DFT results

Calculations on monoclinic Y2AlSi (space group No. 11) with r²SCAN yield a density of 4.11 g/cm^3, a decomposition energy (negative if stable) of 5 meV/atom, a cohesive energy of 4.86 eV atom⁻¹ and a total DOS at the Fermi energy of 0.35 per eV per atom. Calculations on Tl12Ru12O41 (space group I-4m2) with r²SCAN yield a density of 8.93 g/cm^3, a decomposition energy (negative if stable) of -1 meV/atom and a cohesive energy of 4.39 eV atom⁻¹. With r²SCAN, we obtain for tetragonal ZnBe(CN2)2 (space group No. 122) a density of 2.88 g/cm^3, a decomposition energy (negative if stable) of 22 meV/atom and a cohesive energy of 5.31 eV atom⁻¹. Calculations on rhombohedral Sc6(CN2)3N4 (space group No. 166) with r²SCAN yield a density of 3.25 g/cm^3, a decomposition energy (negative if stable) of 97 meV/atom and a cohesive energy of 6.32 eV atom⁻¹. Calculations on KFe12Ge6 (space group P-62m) with r²SCAN yield a density of 6.51 g/cm^3, a cohesive energy of 4.21 eV atom⁻¹ and a total DOS at the Fermi energy of 0.488 per eV per atom. With GGA-PBEsol, we obtain for cubic IrSi2 (space group No. 225) a density of 9.03 g/cm^3, a decomposition energy (negative if stable) of 54 meV/atom and a total DOS at the Fermi energy of 0.35 per eV per atom. With r2SCAN+rVV10, we obtain for tetragonal ThZrBi (space group No. 139) a density of 10.52 g/cm^3, a decomposition energy (negative if stable) of 10 meV/atom, a cohesive energy of 5.48 eV atom⁻¹ and a total DOS at the Fermi energy of 0.73 per eV per atom. With r²SCAN, we obtain for cubic Mg2NiRh (space group No. 225) a density of 6.15 g/cm^3, a decomposition energy (negative if stable) of 21 meV/atom, a cohesive energy of 3.70 eV atom⁻¹ and a total DOS at the Fermi energy of 0.43 per eV per atom.